Computed values

At the HSE06 level, Y2Si2O7 (space group P21/m) shows an electronic permittivity of 2.96, a refractive index of 1.72, a birefringence of 0.016, a reflectance below the gap of 0.070 and an electronic polarisability of 13.6 Å³ per formula unit. When Y2Si2O7 (phase not stated) is measured, the refractive index is 1.744 (at 589 nm, greatest principal value).
At the r2SCAN+rVV10 level, orthorhombic GeP2 (germanium diphosphide) (space group #55) shows a highest mode slope of -1.0 cm-1/GPa, a highest mode Gruneisen parameter of -0.05, a least Gruneisen parameter of modes from 50 cm-1 of -0.15 and a bulk modulus of 20 GPa.
At the r2SCAN+U level, ZnIn2VO6 (space group P1) (at 300 K) shows a lattice thermal conductivity (a) of 5.8 W/(m K), a lattice thermal conductivity (b) of 6.0 W/(m K) and a lattice thermal conductivity (c) of 5.8 W/(m K).
At the r2SCAN level, tetragonal InMg2AgTe4 (space group #121) shows a refractive indices for light polarised (across c) of 2.595 and a refractive indices for light polarised (along c) of 2.558.